Relaxed structures from a DFT study of interstitial Cu at the In core of the 30° Shockley partial in InP (F-43m)

They can include metastable forms and reference structures, such as a clean host or a free molecule. Learned potentials proposed many of the starting structures, and made any amorphous part.

The defect in the dipole's cell (CuIn288P288, charge +2, net moment 1 μB), relaxed in r2SCAN:
577
Lattice="22.3452 -20.4671 0.9988 21.172 20.4671 -0.9253 0 0 16.707" pbc="T T T"
P 13.008 9.788 -0.403
P 27.514 9.779 -0.255
In 15.439 10.62 -0.277
In 29.906 10.652 -0.34
P 15.472 13.188 -0.254
P 17.897 6.386 -0.227
P 25.142 6.375 -0.193
In 20.314 7.225 -0.191
In 27.543 7.227 -0.25
P 20.287 9.78 -0.207
In 22.699 10.627 -0.202
P 22.701 13.184 -0.165
In 17.9 14.036 -0.176
In 25.107 14.036 -0.199
In 25.21 3.823 -0.129
P 17.968 16.598 -0.085
P 25.131 16.59 -0.117
In 20.396 17.469 -0.063
In 15.86 0.442 0.036
In 22.94 0.415 0.028
P 13.523 -0.478 0.14
In 27.975 -2.982 0.231
In 13.549 -3.032 0.293
P 30.538 -7.214 0.397
P 32.973 -3.672 0.377
In 11.177 -6.562 0.484
In 32.967 -6.339 0.501
P 11.227 -4.048 0.494
P 8.737 -7.277 0.62
In 6.348 -3.004 0.738
In 35.577 -3.034 0.84
P 6.39 -0.442 0.871
In 4.057 0.469 0.991
Cu 33.423 -1.386 1.083
P 42.931 -0.437 1.088
In 40.536 0.43 1.147
P 35.56 -0.429 1.24
P 4.406 3.003 1.244
In 6.859 3.831 1.305
P 6.92 6.389 1.422
In 35.94 3.922 1.51
P 9.974 -0.636 1.631
P 35.976 6.461 1.554
In 9.359 7.199 1.618
P 11.892 2.922 1.718
P 33.517 3.214 1.686
In 31.142 7.3 1.704
P 31.132 9.84 1.73
In 11.794 10.658 1.666
In 14.302 3.824 1.844
P 14.245 6.382 1.764
P 28.765 6.388 1.83
P 16.656 9.783 1.823
In 26.311 10.629 1.841
P 31.334 -0.511 1.942
In 28.818 3.834 1.897
P 21.526 6.376 1.905
In 16.67 7.223 1.851
In 23.935 7.225 1.896
P 23.905 9.779 1.883
In 19.077 10.628 1.879
P 19.095 13.189 1.915
P 26.306 13.183 1.875
In 21.511 14.043 1.932
P 19.185 2.975 1.955
P 26.428 2.97 1.961
In 21.595 3.822 1.972
P 21.567 16.602 2.023
In 23.98 17.469 1.996
P 24.18 -0.443 2.115
In 12.244 0.41 2.143
In 19.35 0.427 2.137
In 26.57 0.42 2.081
In 21.934 -16.619 2.244
P 16.95 -0.425 2.186
P 19.52 -17.483 2.29
P 22.001 -14.063 2.332
In 24.419 -13.215 2.34
In 21.995 -6.392 2.341
P 21.927 -3.837 2.265
In 17.102 -2.978 2.3
In 24.335 -2.994 2.275
In 17.211 -13.176 2.393
P 24.44 -10.656 2.372
P 17.205 -10.628 2.424
In 19.614 -9.787 2.374
In 26.86 -9.82 2.419
P 26.846 -7.26 2.388
P 19.584 -7.234 2.358
In 14.753 -6.399 2.447
P 29.183 -3.868 2.364
P 14.709 -3.844 2.408
In 29.265 -6.431 2.471
In 9.963 -3.1 2.477
In 31.59 -3.07 2.481
In 33.497 0.846 2.511
P 31.726 -10.688 2.564
In 12.376 -9.809 2.565
P 12.357 -7.263 2.608
P 34.169 -7.22 2.616
In 7.533 -6.432 2.717
In 36.615 -6.439 2.836
P 7.56 -3.882 2.776
In 7.822 0.43 2.801
P 36.693 -3.874 2.957
In 39.134 -3.01 3.018
P 2.962 -0.438 3.094
In 0.574 0.436 3.148
P 39.32 -0.453 3.214
In 36.934 0.392 3.355
P 8.134 2.929 3.377
P 37.085 2.968 3.563
In 10.592 3.722 3.745
P 10.583 6.307 3.729
In 34.781 7.29 3.663
In 32.37 4.037 3.829
P 32.346 6.55 3.805
In 13 7.206 3.835
P 13.006 9.783 3.775
In 29.925 10.663 3.832
In 27.555 7.24 3.921
P 27.527 9.793 3.919
In 15.435 10.618 3.905
P 15.466 13.184 3.936
P 15.526 2.97 3.97
P 30.055 2.956 3.958
In 17.952 3.816 4.027
In 25.217 3.826 4.043
P 17.888 6.373 3.951
P 25.154 6.379 3.981
In 20.306 7.221 3.987
P 20.288 9.779 3.968
In 22.701 10.633 3.974
P 22.716 13.193 4.01
In 17.891 14.034 4.007
In 25.126 14.053 3.976
In 30.161 0.38 4.118
P 22.819 2.97 4.067
P 17.955 16.594 4.111
P 25.19 16.614 4.057
In 20.376 17.463 4.122
P 27.769 -0.456 4.189
P 20.59 -0.436 4.212
In 15.661 0.426 4.236
In 22.983 0.42 4.198
P 23.125 -17.476 4.329
In 25.549 -16.614 4.338
In 20.72 -2.987 4.349
In 18.318 -16.623 4.388
P 25.625 -14.058 4.433
In 20.798 -13.207 4.427
P 23.206 -7.245 4.437
In 18.38 -6.389 4.449
P 25.556 -3.851 4.384
P 18.319 -3.837 4.381
In 27.966 -3.002 4.44
P 13.222 -0.434 4.368
P 18.387 -14.063 4.469
In 28.051 -13.217 4.502
P 28.086 -10.654 4.52
P 20.811 -10.648 4.461
In 16.006 -9.788 4.525
In 23.226 -9.803 4.457
P 15.977 -7.24 4.518
In 25.623 -6.409 4.468
In 13.476 -2.984 4.475
P 13.605 -10.641 4.621
In 30.514 -9.816 4.636
P 30.527 -7.238 4.577
P 32.985 -3.768 4.58
In 11.114 -6.353 4.67
In 32.948 -6.357 4.685
P 11.058 -3.764 4.687
P 8.734 -7.253 4.796
In 6.434 -2.997 4.905
In 35.446 -2.988 5.024
P 6.73 -0.437 4.994
In 4.285 0.427 5.131
P 42.866 -0.443 5.278
In 40.481 0.432 5.346
In 33.59 0.681 5.292
P 4.441 2.981 5.409
P 35.819 -0.482 5.485
In 6.882 3.812 5.462
P 6.93 6.375 5.585
In 35.964 3.922 5.676
P 35.982 6.461 5.738
In 9.362 7.195 5.788
In 11.795 10.653 5.847
P 11.84 2.886 5.925
P 33.568 3.147 5.888
P 14.229 6.358 5.946
In 31.134 7.316 5.914
P 31.128 9.852 5.918
In 14.272 3.792 6.033
In 28.82 3.827 6.028
P 28.763 6.385 6.001
In 16.658 7.208 6.027
P 16.653 9.77 5.999
In 26.309 10.624 6.014
P 19.191 2.975 6.127
P 26.429 2.967 6.133
In 21.6 3.822 6.143
P 21.527 6.376 6.078
In 23.936 7.223 6.066
P 23.903 9.777 6.057
In 19.074 10.621 6.054
P 19.099 13.181 6.089
P 26.3 13.176 6.056
In 21.514 14.041 6.104
P 31.469 -0.406 6.215
P 21.577 16.601 6.19
In 23.987 17.478 6.155
P 16.97 -0.434 6.282
P 24.177 -0.444 6.305
In 19.363 0.426 6.269
In 26.569 0.417 6.274
In 21.924 -16.614 6.422
P 19.508 -17.481 6.465
P 21.998 -14.058 6.509
In 24.414 -13.202 6.518
P 24.444 -10.644 6.548
P 19.583 -7.232 6.543
In 21.994 -6.392 6.523
P 14.71 -3.852 6.534
P 21.925 -3.837 6.452
P 29.254 -3.827 6.539
In 17.101 -2.985 6.455
In 24.333 -2.995 6.459
In 17.217 -13.175 6.571
P 17.206 -10.627 6.609
In 19.616 -9.786 6.556
In 26.866 -9.805 6.599
P 26.862 -7.242 6.566
In 14.759 -6.405 6.604
In 29.283 -6.395 6.644
In 31.672 -2.941 6.601
In 12.102 0.402 6.563
P 31.727 -10.695 6.74
In 12.376 -9.812 6.701
P 12.36 -7.268 6.698
P 34.165 -7.236 6.793
In 7.527 -6.447 6.904
In 9.927 -3.099 6.916
In 36.599 -6.421 7.017
P 7.528 -3.901 6.996
P 36.652 -3.857 7.117
In 39.095 -3.002 7.2
P 2.995 -0.427 7.184
In 7.678 0.446 7.228
In 0.601 0.437 7.267
P 39.317 -0.447 7.449
In 36.949 0.469 7.58
P 8.088 2.964 7.579
P 9.93 -0.626 7.74
P 37.107 3.016 7.752
In 34.767 7.303 7.837
In 10.559 3.739 7.942
P 10.574 6.319 7.909
In 32.356 3.935 7.974
P 32.357 6.476 7.976
In 12.996 7.206 8.013
P 13.008 9.78 7.953
In 29.904 10.654 8.015
P 15.555 2.976 8.143
P 30.006 3.007 8.142
P 17.896 6.384 8.127
In 27.544 7.223 8.093
P 20.287 9.78 8.145
P 27.514 9.776 8.095
In 15.437 10.618 8.079
In 22.699 10.627 8.149
P 15.471 13.184 8.103
In 30.187 0.468 8.248
P 22.813 2.967 8.242
In 17.968 3.833 8.198
In 25.213 3.821 8.214
P 25.143 6.374 8.156
In 20.314 7.224 8.161
P 22.702 13.183 8.188
In 17.896 14.034 8.179
In 25.108 14.036 8.153
P 25.132 16.591 8.236
P 17.967 16.595 8.27
In 20.394 17.467 8.293
P 20.542 -0.431 8.392
P 27.808 -0.439 8.364
In 15.859 0.443 8.388
In 22.945 0.415 8.374
P 23.135 -17.476 8.494
In 25.56 -16.616 8.496
In 20.7 -2.983 8.525
P 13.521 -0.478 8.493
In 18.345 -16.607 8.574
P 18.397 -14.052 8.648
P 25.63 -14.059 8.598
In 20.807 -13.2 8.607
P 20.82 -10.643 8.639
In 23.233 -9.797 8.636
P 23.216 -7.24 8.614
In 18.365 -6.385 8.628
In 25.631 -6.398 8.642
P 18.295 -3.829 8.56
P 25.576 -3.84 8.557
In 13.549 -3.032 8.647
In 27.99 -2.989 8.596
In 28.059 -13.228 8.668
P 28.089 -10.661 8.693
In 15.989 -9.784 8.702
P 15.957 -7.231 8.699
P 32.974 -3.757 8.74
P 13.577 -10.615 8.799
In 30.514 -9.816 8.809
P 30.526 -7.237 8.751
In 11.177 -6.561 8.838
In 32.944 -6.347 8.848
P 11.226 -4.047 8.848
P 8.737 -7.275 8.974
In 6.348 -3.004 9.09
In 35.418 -2.968 9.192
P 6.389 -0.441 9.224
In 4.055 0.469 9.343
P 42.959 -0.442 9.449
In 40.574 0.429 9.511
P 35.651 -0.419 9.612
P 4.404 3.003 9.597
In 6.858 3.83 9.658
P 6.92 6.387 9.775
In 35.964 3.921 9.863
P 35.976 6.459 9.908
P 9.973 -0.635 9.984
In 9.358 7.197 9.972
In 11.794 10.655 10.021
P 11.892 2.921 10.072
P 33.548 3.162 10.074
P 14.244 6.381 10.121
In 31.137 7.309 10.062
P 31.129 9.847 10.087
In 14.302 3.823 10.199
In 28.802 3.848 10.236
P 28.759 6.399 10.182
In 16.67 7.221 10.205
In 23.934 7.224 10.245
P 16.658 9.78 10.175
P 23.905 9.779 10.235
In 19.078 10.626 10.232
In 26.31 10.629 10.191
P 26.306 13.183 10.227
P 19.184 2.974 10.307
P 26.419 2.971 10.311
In 21.594 3.821 10.321
P 21.525 6.375 10.257
P 19.098 13.186 10.268
In 21.513 14.041 10.285
P 31.306 -0.451 10.398
In 26.564 0.421 10.426
P 21.571 16.599 10.375
In 23.983 17.468 10.35
P 16.949 -0.425 10.538
P 24.174 -0.443 10.464
In 12.243 0.41 10.497
In 19.35 0.426 10.487
In 33.541 0.683 10.488
P 19.534 -17.481 10.644
In 21.944 -16.615 10.598
P 21.927 -3.837 10.618
In 24.335 -2.994 10.625
P 22.007 -14.059 10.686
In 17.213 -13.177 10.746
In 24.424 -13.21 10.694
P 24.445 -10.651 10.726
In 19.615 -9.787 10.728
P 19.584 -7.234 10.711
P 26.856 -7.248 10.742
In 21.995 -6.392 10.694
P 29.234 -3.839 10.716
In 17.102 -2.978 10.653
P 17.205 -10.629 10.778
In 26.865 -9.811 10.772
In 14.753 -6.398 10.8
In 29.275 -6.404 10.817
P 14.709 -3.843 10.762
In 9.963 -3.099 10.83
In 31.655 -2.981 10.767
P 31.726 -10.692 10.918
In 12.375 -9.808 10.92
P 12.357 -7.261 10.962
P 34.165 -7.231 10.96
In 7.532 -6.429 11.07
P 7.559 -3.88 11.129
In 36.601 -6.42 11.177
In 7.821 0.43 11.155
P 36.662 -3.853 11.263
In 39.112 -3.016 11.362
P 2.97 -0.439 11.453
In 0.585 0.437 11.511
P 39.365 -0.463 11.58
In 37.003 0.415 11.665
P 8.134 2.93 11.731
P 37.114 2.979 11.917
In 34.778 7.283 12.015
In 10.592 3.722 12.1
P 10.584 6.308 12.084
P 13.006 9.786 12.132
In 32.34 4.015 12.16
P 32.345 6.531 12.151
In 13 7.208 12.191
In 29.921 10.67 12.186
P 15.527 2.97 12.324
P 30.012 2.993 12.319
P 17.89 6.372 12.305
P 25.149 6.382 12.333
In 20.308 7.219 12.34
In 27.547 7.247 12.272
P 20.289 9.778 12.322
P 27.523 9.798 12.272
In 15.436 10.621 12.253
In 22.702 10.631 12.327
P 15.466 13.187 12.271
In 25.127 14.051 12.33
P 22.812 2.969 12.418
In 17.954 3.815 12.381
In 25.206 3.829 12.391
P 22.717 13.191 12.364
In 17.892 14.031 12.358
P 17.957 16.592 12.45
P 25.192 16.613 12.411
In 22.974 0.42 12.545
In 30.084 0.434 12.47
In 20.379 17.462 12.471
P 27.726 -0.453 12.553
P 20.584 -0.438 12.563
In 15.662 0.426 12.59
P 23.129 -17.474 12.687
In 18.343 -16.613 12.743
In 25.553 -16.613 12.693
P 18.317 -3.839 12.734
P 25.558 -3.848 12.734
In 20.718 -2.989 12.701
P 13.222 -0.433 12.722
P 18.393 -14.056 12.823
P 25.627 -14.056 12.787
In 20.805 -13.202 12.78
P 20.814 -10.645 12.815
In 23.229 -9.8 12.811
P 23.208 -7.243 12.791
In 18.378 -6.391 12.803
In 25.625 -6.406 12.818
In 13.476 -2.983 12.829
In 27.969 -2.998 12.769
In 28.052 -13.214 12.855
P 28.088 -10.651 12.872
In 16.004 -9.791 12.878
P 15.976 -7.243 12.871
P 30.526 -7.233 12.926
P 32.977 -3.757 12.908
P 13.603 -10.647 12.974
In 30.514 -9.811 12.985
In 11.114 -6.352 13.024
In 32.944 -6.348 13.015
P 11.058 -3.762 13.041
P 8.732 -7.248 13.15
In 6.434 -2.996 13.259
In 35.43 -2.997 13.338
P 6.734 -0.437 13.349
In 4.29 0.429 13.488
P 42.873 -0.444 13.64
P 35.775 -0.469 13.746
In 40.49 0.434 13.713
In 33.542 0.679 13.652
P 4.444 2.983 13.764
In 6.884 3.815 13.816
P 6.933 6.379 13.938
In 35.971 3.914 14.021
P 35.978 6.452 14.091
In 9.364 7.201 14.142
P 33.562 3.137 14.202
In 11.794 10.666 14.2
P 11.841 2.887 14.279
P 14.231 6.359 14.3
In 31.13 7.317 14.255
P 16.653 9.773 14.35
P 31.127 9.853 14.265
In 14.274 3.793 14.387
In 28.787 3.852 14.391
P 21.527 6.375 14.433
P 28.753 6.403 14.357
In 16.659 7.21 14.38
In 23.935 7.223 14.422
P 23.903 9.777 14.413
In 19.075 10.62 14.408
In 26.309 10.624 14.37
P 19.099 13.182 14.441
P 26.3 13.177 14.411
P 31.422 -0.401 14.531
P 19.191 2.974 14.482
P 26.407 2.972 14.487
In 21.6 3.821 14.5
In 21.515 14.041 14.457
P 21.576 16.601 14.542
In 23.988 17.477 14.508
P 16.97 -0.435 14.636
In 19.363 0.425 14.624
In 26.533 0.422 14.631
P 24.151 -0.447 14.66
P 19.514 -17.479 14.825
In 21.929 -16.612 14.781
P 21.922 -3.84 14.804
In 17.101 -2.986 14.809
In 24.33 -2.997 14.808
P 22 -14.057 14.864
In 17.213 -13.179 14.924
In 24.417 -13.2 14.872
P 24.445 -10.643 14.902
In 19.613 -9.789 14.909
P 19.581 -7.235 14.896
P 26.863 -7.241 14.919
In 21.992 -6.395 14.876
P 14.71 -3.853 14.888
P 29.236 -3.825 14.885
In 31.643 -2.938 14.908
In 12.104 0.403 14.918
P 17.203 -10.63 14.963
In 26.867 -9.804 14.952
In 14.759 -6.406 14.958
In 29.284 -6.393 14.992
P 31.729 -10.686 15.092
In 12.375 -9.813 15.054
P 12.36 -7.269 15.05
P 34.165 -7.212 15.137
In 7.526 -6.445 15.26
In 9.927 -3.098 15.27
In 36.611 -6.431 15.356
P 7.528 -3.9 15.351
P 36.677 -3.861 15.419
In 39.12 -2.997 15.541
P 2.997 -0.427 15.541
In 0.603 0.437 15.627
In 7.68 0.447 15.582
P 39.262 -0.439 15.787
In 36.868 0.451 15.903
P 8.09 2.966 15.933
P 9.931 -0.626 16.095
P 37.086 2.998 16.109
In 34.763 7.298 16.191
In 10.561 3.742 16.296
In 32.329 3.93 16.297
P 10.575 6.322 16.262
P 32.352 6.473 16.31
In 12.997 7.21 16.366
P 15.556 2.976 16.497
P 29.986 3.004 16.483
In 30.158 0.466 16.58
P 22.811 2.966 16.601
In 17.969 3.834 16.553
P 20.538 -0.433 16.749
P 27.784 -0.437 16.707
P 23.137 -17.475 16.853
In 18.328 -16.617 16.927
In 25.563 -16.613 16.851
P 18.295 -3.831 16.913
P 25.567 -3.844 16.91
In 20.7 -2.984 16.879
P 18.389 -14.06 17.002
P 25.633 -14.056 16.952
In 20.8 -13.205 16.96
In 28.063 -13.222 17.022
P 28.096 -10.653 17.047
P 20.816 -10.648 16.992
In 23.23 -9.801 16.989
P 23.212 -7.243 16.967
In 18.364 -6.386 16.982
In 25.628 -6.403 16.994
In 15.987 -9.786 17.056
P 15.955 -7.233 17.052
P 13.575 -10.619 17.15
In 30.523 -9.804 17.161
